With rev-vdW-DF2, we obtain for the tungsten molybdenum telluride WMoTe4 [P-6m2] (+4.5% isotropic strain within the (0001) plane) (remark: doubtful: the gap is so narrow that the bands may be inverted) a reciprocal of the direction-averaged inverse hole effective mass of 1.347 m₀.
Calculations on Pb2TiZrO6 [Fm-3m] with r²SCAN yield a reciprocal of the direction-averaged inverse hole effective mass of 0.475 m₀.
With AM05, we obtain for the scandium indium nitride ScInN2 [P3m1] (remark: doubtful) a reciprocal of the direction-averaged inverse hole effective mass of 0.609 m₀.
With r²SCAN+D3(BJ)-ATM, we obtain for WMoS2Se2 [P-6m2] (uniaxially strained by +1.5% along [1-100]) a reciprocal of the direction-averaged inverse hole effective mass of 0.754 m₀, a strain energy of 2.691 meV per atom and a tension-positive uniaxial stress of 2.932 GPa.
With revPBE, we obtain for the lithium yttrium tantalum oxide Li4YTaO6 [C2] (uniaxially strained by +2.4% along [100]) a reciprocal of the direction-averaged inverse hole effective mass of 1.703 m₀.
With LDA, we obtain for Ga3AlPAs3 [Amm2] a reciprocal of the direction-averaged inverse hole effective mass of 0.145 m₀.
Calculations on the gallium aluminum nitride GaAl2N3 [P3m1] (uniaxially strained by +1% along [0001]) with r²SCAN+D3(BJ) (remark: doubtful) yield a reciprocal of the direction-averaged inverse hole effective mass of 0.580 m₀.
With PW91, we obtain for K2CdSe2O6 [R-3m] a reciprocal of the direction-averaged inverse hole effective mass of 5.804 m₀.
Calculations on CdHgCl2Br2 [P21/m] with PBE+D3(BJ) (remark: doubtful) yield a reciprocal of the direction-averaged inverse hole effective mass of 1.199 m₀.
Calculations on YTaO4 [P-4m2] with PBEsol (remark: doubtful) yield a reciprocal of the direction-averaged inverse hole effective mass of 1.352 m₀.
Calculations on rutile GeO2 [P42/mnm] (uniaxially strained by +0.8% along [100]) with WC yield a reciprocal of the direction-averaged inverse hole effective mass of 1.499 m₀, a strain energy of 0.220 meV per atom and a tension-positive uniaxial stress of 1.076 GPa.
Calculations on the cesium tantalum niobium oxide Cs2TaNbO6 [P4/mmm] with PBEsol (remark: doubtful) yield a reciprocal of the direction-averaged inverse hole effective mass of 0.572 m₀.
With r²SCAN, we obtain for Pb2MoO5 [C2/m] a reciprocal of the direction-averaged inverse hole effective mass of 2.036 m₀.
In experiments on CdS (phase not stated), the hole mass is 0.8 m_e (weighted average). Calculations on the cadmium sulfide CdS [P63mc] with PBEsol yield a reciprocal of the direction-averaged inverse hole effective mass of 0.289 m₀.
Calculations on the scandium indium oxide ScInO3 [R32] (-1% isotropic strain within the (0001) plane) with revPBE (remark: doubtful) yield a reciprocal of the direction-averaged inverse hole effective mass of 1.397 m₀.
Calculations on Pb5STe4 [I4/mmm] with AM05 yield a reciprocal of the direction-averaged inverse hole effective mass of 0.123 m₀.
With LAK, we obtain for alpha-BeSO4 (remark: doubtful) a reciprocal of the direction-averaged inverse hole effective mass of 4.177 m₀.
Calculations on InGa3P4 [P3m1] with PBEsol yield a reciprocal of the direction-averaged inverse hole effective mass of 0.258 m₀.
Calculations on Cd4SSeTe2 [P-42m] with r²SCAN yield a reciprocal of the direction-averaged inverse hole effective mass of 0.229 m₀.
Calculations on the indium gallium aluminum nitride In2GaAl2N5 [R3m] with PBEsol yield a reciprocal of the direction-averaged inverse hole effective mass of 0.435 m₀.
Calculations on the scandium gallium aluminum nitride ScGaAl2N4 [P3m1] with LDA yield a reciprocal of the direction-averaged inverse hole effective mass of 0.910 m₀.
Calculations on PbSrTi2O6 [P4/mmm] (at 10 GPa) with PBE yield a reciprocal of the direction-averaged inverse hole effective mass of 0.487 m₀.
With PBEsol, we obtain for the aluminum sulfide Al2S3 [R-3c] a reciprocal of the direction-averaged inverse hole effective mass of 0.657 m₀.
With r²SCAN, we obtain for the potassium copper antimonide K2CuSb [Cmcm] (+1% isotropic strain within the (001) plane) a reciprocal of the direction-averaged inverse hole effective mass of 1.411 m₀, a strain energy of 0.638 meV per atom and an average in-plane normal stress (+ tensile, − compressive) of 0.349 GPa.